SiH3Cl adsorbed on methyl-terminated amorphous SiO2 with residual OH (2.8 Si-CH3 and 1.4 OH per nm²), a model of SiOCH (lateral cell area: 1.45 nm²) was studied in r2SCAN+rVV10 (remark: not checked against measurements; one patch of a glass that a learned potential made; the slab may have a lower form), where its molecular E_ads, negative for exothermic adsorption equals -0.42 eV.